Calculated properties

Calculations on CsNiO₈W₂ (space group No. 164) with PBE+U yield a largest spin moment on one atom of 1.750 μB.

Calculations on Co₂Mo₂Si₃Ti (space group No. 63) (under an applied pressure of 6 GPa) with r²SCAN+rVV10 yield a volume of 12.6 Å³ per atom.

With rev-vdW-DF2, we obtain for O₉TeW₂ (space group No. 123) (+1% biaxial strain parallel to (001)) a calculated band gap of 0.00 eV.

With PBEsol+D3(BJ), we obtain for Hf₄S₅Se₃ (space group No. 156) a volume of 21.2 Å³ per atom.

Calculations on AuCuPt₂ (space group No. 225) with GGA-PBEsol yield a formation energy of 0.08 eV per atom.

Calculations on rocksalt NZr (space group No. 225) with LDA yield a density of states within about 0.2 eV of the Fermi level of 0.324 states/eV per atom and a mean Fermi velocity of 10.42 10⁵ m/s.

Calculations on ClCuMgP (space group No. 123) with PBE+D3 yield a density of states within about 0.2 eV of the Fermi level of 0.651 states/eV per atom and a mean Fermi velocity of 3.923 10⁵ m/s.

With GGA-PBEsol, we obtain for CoNi₄Si₄Ti₃ (space group No. 6) a lattice constant a of 5.906 Å, a lattice constant b of 3.602 Å, a lattice constant c of 6.948 Å, a density of 6.181 g/cm³, a mean distance to the nearest neighbour of 2.333 Å and a β of the conventional cell of 92.38 °.

Calculations on AlTa (space group No. 221) with GGA-PBE (remark: doubtful: it includes the strain energy of another functional's geometry) yield an energy relative to the C2/m structure of 203.3 meV/atom.

With LDA, we obtain for PdBr2 (space group R-3m) (on the lattice of NiBr2) a bulk modulus of 48 GPa.

Calculations on NaNbSe2 (space group P63/mmc) (+2.4% biaxial strain in the (0001) plane) with GGA-PBEsol yield a hole mass (harmonic mean over directions) of 0.697 m_e, an energy relative to the unstrained cell of 10.24 meV/atom and a mean in-plane stress, positive in tension of 3.526 GPa.

Calculations on AlB₂ (space group No. 191) with GGA-PBEsol yield a bulk modulus of 191 GPa. Measurements on AlB2 (P6/mmm) find a bulk modulus of 170 GPa.

Calculations on N₅Ti₄Zr (space group No. 12) (under uniaxial strain of -3% in the [010] direction) with GGA-PBEsol yield a longest distance from Ti to its first shell of neighbours of 2.214 Å and a mean transverse strain of 0.759 %.

Calculations on rocksalt InN (space group No. 225) with LDA yield a density of 8.719 g/cm³, a mean distance to the nearest neighbour of 2.306 Å, a lattice constant a of 4.613 Å and a mean distance from the In site to its 6 nearest neighbours of 2.306 Å. In the lab, InN (P63mc) shows a density of 6.89 g/cm³ (298 K, Archimedean displacement).

Calculations on GeMg₂O₆Sn (space group No. 146) (under an applied pressure of 8 GPa) with GGA-PBEsol yield a calculated smallest direct gap of 3.633 eV.

With LDA, we obtain for AuLiMgSn (space group No. 216) (remark: doubtful) a mean Fermi velocity of 7.854 10⁵ m/s.

Calculations on AlGa₂InSb₄ (space group No. 8) with MACE-MPA-0 (machine-learned potential) yield a formation energy of -0.15 eV per atom.

Calculations on CGe₅ (space group No. 189) (-1% biaxial strain parallel to (0001)) with GFN1-xTB (tight binding) yield a density of states within about 0.4 eV of the Fermi level of 0.056 states/eV per atom, an energy relative to the unstrained cell of 2.409 meV/atom and a mean in-plane stress, positive in tension of -2.020 GPa.

With GGA-PBEsol, we obtain for In₂STe (space group No. 69) a lattice constant a of 6.883 Å, a lattice constant b of 11.34 Å, a lattice constant c of 11.50 Å, a density of 5.760 g/cm³, a mean distance to the nearest neighbour of 2.811 Å and a shortest distance from Te to its first shell of neighbours of 2.806 Å.

Calculations on Ba₂CuFe₂O₅ (space group No. 71) with PBE+U yield a volume of 14.7 Å³ per atom.

With LDA, we obtain for MgZn2Se3 (space group P3m1) a mean electron effective mass of 0.11 electron masses.

Calculations on SiGeO4 (space group P21) (-3% biaxial strain in the (001) plane) with RPBE yield a mean electron effective mass of 0.56 electron masses.

With LDA, we obtain for CoCuMnPd (space group No. 25) a net magnetic moment of 1.37 μB per atom.

Calculations on corundum-type Ga₂O₃ (-2.4% biaxial strain parallel to (0001)) with r²SCAN yield an energy relative to the unstrained cell of 17.53 meV/atom and a mean in-plane stress, positive in tension of -12.61 GPa.